CaSi2O5 (space group C2/c), on the lattice of CaGe2O5
functional: AK13
CBM effective mass: 0.49 m₀